DFT results

At the MACE-MPA-0 (machine-learned potential) level, monoclinic InGaN2 in Cm shows an atomic volume of 14 Å³/atom. At the SevenNet-l3i5 (machine-learned potential) level, triclinic Li2BiAsF12 in P-1 (remark: without LO-TO splitting) shows a top zone-centre optical mode of 653 cm⁻¹. According to MACE-MPA-0 (machine-learned potential), HfZrTi2O8 in C222 has an atomic volume of 13 Å³/atom. According to GGA-PBEsol, tetragonal magnesium niobate in P4_2/mnm (-0.5% biaxial strain parallel to (001)) has an a-axis lattice constant of 4.699 Å, a cell parameter along the c axis of 9.180 Å, a ρ_calc of 5.015 g/cc, an average nearest-neighbor distance of 1.985 Å, a smallest first-neighbour distance of niobium of 1.972 Å and a longest Nb–X distance (X = first-shell neighbor) of 1.989 Å. As measured, unstrained MgNb2O6 (columbite, Pbcn) has a density of 5.04 g/cm³. According to GGA-PBE, tetragonal TaRu2Al in P4/mmm (shear strain of +5.4% between the [100] and [001] directions) (remark: without LO-TO splitting) has a top zone-centre optical mode of 359 cm⁻¹. At the r²SCAN level, monoclinic MgZnO2 in C2/m (remark: without LO-TO splitting) shows a top zone-centre optical mode of 593 cm⁻¹. According to GGA-PBE, Sr2RuSnO6 in C2/m (-1% biaxial strain in the (100) plane) has a magnetic moment of 0.2 μB/atom. According to PBE+U, tetragonal RbK3V2F12 in P-4m2 has an a-axis lattice constant of 6.175 Å and a cell parameter along the c axis of 8.165 Å. According to SevenNet-0 (machine-learned potential), monoclinic Ta3W4Ag in Pm (+0.5% strain applied along the [010] axis) has an atomic volume of 17 Å³/atom. According to GGA-PBEsol, monoclinic EuGaO3 in C2/m (-0.8% strain applied along the [100] axis) has a magnetic moment of 1.2 μB/atom. According to GGA-PBEsol, a 2D sheet of ZrPtS4 (εyy = +2%, other strain components zero, y in-plane and ⊥ shortest lattice vector) has an E_vac − E_VBM of 6.0 eV. According to GGA-PBEsol, rhombohedral Sc3AlN4 in R-3m (-0.8% strain applied along the [0001] axis) has a ΔE vs. the undeformed cell of 0.969 meV per atom and an axial stress under uniaxial loading (tensile positive) of -3.499 GPa.